At the HSE06 level, LiZn2InTe4 in I-42m shows a net spin moment of 0.00 μB per atom.

According to r2SCAN, LiSc2HfO2N2 in Pmmm has a polarised reflectance contrast ΔR at 633 nm of 47 points, a mean imaginary relative permittivity ε″ due to interband transitions in the 800–2500 nm range of 1.1, a spectrally averaged (700–1350 nm) volume-normalised absorption of a small nanosphere in water of 34.8 μm² per μm³ and a spectrally averaged (400–700 nm) volume-normalised absorption of a small nanosphere in water of 14.6 μm² per μm³.

According to r2SCAN, the (111) surface of Ag2AuGe2Si3P6 in I-42m (remark: may be polar) has a specific surface energy of 1.02 J/m2.

According to r2SCAN, PdGe2O6 in P42/mnm has a density ρ of 6.58 g/cm^3, an energy relative to competing phases of 6 meV atom⁻¹ and a cohesive energy per atom of 4.57 eV atom⁻¹.

According to HSE06, ordered CdSe0.25S0.75 in I-42m has a net spin moment of 0.00 μB per atom.

At the r2SCAN level, MgNi2Sn(331) surface in Fm-3m (without spin polarization) shows a workfunction of 4.04 eV.

At the Boltzmann equation in r2SCAN+rVV10 level, ScBr2Cl in C2/m (temperature: 300) shows an average lattice thermal conductivity at 300 K (r2SCAN+rVV10) of 3.1 W m⁻¹ K⁻¹, a worst-direction phonon thermal conductivity kph at 300 K (Boltzmann transport, r2SCAN) of 0.62 W m⁻¹ K⁻¹, a highest-to-lowest directional ratio of lattice thermal conductivity κl at 300 K obtained by solving the BTE with r2SCAN force constants of 8.97, an average phonon broadening relative to mode frequency at 300 K from the BTE with the r2SCAN functional of 2.84 % and an off-diagonal share of the lattice thermal conductivity at 300 K from r2SCAN Boltzmann transport of 6.90 %.

At the r2SCAN+U, of the electrons alone, at long wavelengths level, ordered W0.5Mo0.5O3 in P21/c shows a refractive index anisotropy (Δn) of 0.372 and a refractive index n of 2.315.

According to Meep, on r2SCAN with the gap of HSE06, wolframite-type gallium tantalate in P2/c has a 193 nm extinction ratio as a wire-grid polarizer of 21.7 dB and a transmission of the wire grid at 193 nm of 10 %.

According to r2SCAN, Zr9S(311) surface in Fddd has a workfunction of 3.52 eV.

At the phonons alone in r2SCAN, at 300 K level, Ca2Ni9Ga8 in R-3m shows an electron λ_mfp (300 K, r2SCAN) of 9.5 nm.

According to r2SCAN, for the best-conducting or the mean polarisation, NiPd2ZnAl2 in Pmc21 (remark: above a zero of ε1 at 2.43 eV that is too damped to count) has a lowest plasmon resonance energy (max-conductivity or avg. polarization) of 17.34 eV.

At the Boltzmann equation in PET-MAD, on a structure that the potential relaxed and DFT didn't level, Ba3W2O9 in R-3c (temperature: 300) shows a mean phonon thermal conductivity κph at 300 K from the Peierls-Boltzmann equation with a learned interatomic potential of 1.58 W m⁻¹ K⁻¹, a lattice thermal conductivity (LTC) along the highest-LTC direction, MLFF-based BTE, 300 K of 1.82 W m⁻¹ K⁻¹, a MLIP-BTE phonon thermal conductivity at 300 K, minimised over all directions of 1.46 W m⁻¹ K⁻¹, a κL anisotropy (max/min) at 300 K from the phonon BTE with an ML potential of 1.24, an average lattice thermal conductivity without isotope scattering at 300 K from the Boltzmann transport equation with a machine-learned interatomic potential of 1.59 W m⁻¹ K⁻¹ and an average fractional linewidth Γ/ω at T = 300 K from the phonon BTE with an ML potential of 3.20 %.

At the r2SCAN level, ErGaO3 in P63cm shows a G of 85 GPa and an E of 222 GPa.

According to r2SCAN+rVV10, ZnIn2SnN4 in I-4 has a density ρ of 6.77 g/cm^3, an energy relative to competing phases of 15 meV atom⁻¹ and a cohesive energy per atom of 3.84 eV atom⁻¹.

At the r2SCAN level, FeCoBeAl in P4mm shows a ΔHf of -0.24 eV atom⁻¹.